PbMn2Br6 (C2/m) was studied in PBEsol+DMFT, where its largest lasting moment of a d shell in the paramagnet equals 4.874 μB and its largest instantaneous moment of a d shell equals 4.887 μB.

TaNbC2 (P4/nmm) was studied in MACE-MPA-0 (machine-learned potential), where its elastic constant C44 equals 162.4 GPa, its Poisson's ratio (Hill average) equals 0.266, its longitudinal speed of sound in a polycrystal equals 7.519 km/s, its transverse speed of sound in a polycrystal equals 4.246 km/s and its elastic Debye temperature equals 626.3 K.

Within r²SCAN+rVV10, rhodium-site iron in full-Heusler LiRhGa2 (1/8 substitution) is found to have a substitution energy of 1.7 eV.

monoclinic PdTeO3 (C2/m, No. 12) was studied in PBEsol+DMFT, where its largest lasting moment of a d shell in the paramagnet equals 0.020 μB and its largest instantaneous moment of a d shell equals 0.821 μB.